Mg8B5N10I [Imma], I vacancy by DFT-HSE06 => charge-state transition level (1+/0) referenced to the VBM 3.07 eV, charge-state transition level (1+/0) under the CBM 0.86 eV, charge-state transition level (0/1-) referenced to the VBM 3.89 eV, charge-state transition level (0/1-) under the CBM 0.04 eV
ordered Ba$_{0.5}$Sr$_{0.5}$MnO$_3$(10$\bar{1}$1) surface [P6$_3$/mmc, hexagonal], O (out of BaO$_3$) termination above Sr, from the bulk band edges by r²SCAN+U => valence band maximum below the vacuum level 5.42 eV
ordered Ga$_{1.5}$Al$_{0.5}$O$_3$(01$\bar{1}$2) surface [R$\bar{3}$, rhombohedral], 2 O termination above 2 Ga by DFT-r2SCAN => perpendicular relaxation of the outermost oxygen atoms away from the slab's central plane 0.13 angstrom
2H-tin disulfide [P$\bar{3}$m1, trigonal], interstitial Sn by r²SCAN+rVV10 with HSE06 band edges (remark: further charges may be stable) => PL band width W(300 K) for electron capture by the +3 state 0.25 eV